- Bi4O3(BO3)2 (No. 14): r2SCAN lattice constant a 11.140 Å, lattice constant b 6.635 Å, lattice constant c 11.083 Å, cell angle β 90.89 degrees